Simulation summary

formula & theory & remark & E$_{TS}$ − E$_{IS}$, with the reactants adsorbed separately as the initial state [eV] \\
\hline
Ru(C$_{2}$H$_{5}$)* + O* → Ru(C$_{2}$H$_{4}$)* + OH* step on the (10$\bar{1}$5) surface of Ru & r2SCAN+rVV10//rev-vdW-DF2 & the same calculation in rev-vdW-DF2 missed its lab check & 1.48 \\
the reaction N(CH3)2* + N2H4* → HN(CH3)2* + NH2NH* on Mo(321) & r2SCAN+rVV10//rev-vdW-DF2 & the same calculation in rev-vdW-DF2 missed its lab check; a much lower path may exist & 1.26 \\
CH$_{2}$C(O)CHC(C)O* + O* → CHC(O)CHC(C)O* + OH* step on the (211) surface of Rh & r2SCAN+rVV10//rev-vdW-DF2 & the same calculation in rev-vdW-DF2 missed its lab check; the slab's lower magnetic state isn't used & 1.77 \\